V3NaO7 [Pmmn], gap: HSE06, wavelength: 193, period: 100, width: 30, height: 150 by r²SCAN+U with the gap of HSE06, with independent particles => film refractive index at 193 nm 2.59, thin-film extinction coefficient (k) at λ = 193 nm 0.75